DFT results

ZnSn2Se4 (space group C2); r2SCAN+rVV10; calculated minimum direct band gap 0.94 eV; calculated energy gap including spin-orbit interaction 0.24 eV
Cs2NaSc3F12 (space group R-3m); HSE; calculated minimum direct band gap 8.69 eV; calculated energy gap including spin-orbit interaction 8.65 eV
monoclinic As₂Se₂S (space group C2/m, #12); HSE; calculated minimum direct band gap 1.20 eV; calculated energy gap including spin-orbit interaction 1.17 eV; vs measured: As2Se2S (amorphous): optical gap 1.62 eV (298 K, glass; edge at 15% transmission, 0.178 cm thick (absorption about 8 cm-1), optical transmission)
KNa2TiCl6 (space group P1); HSE; calculated minimum direct band gap 2.74 eV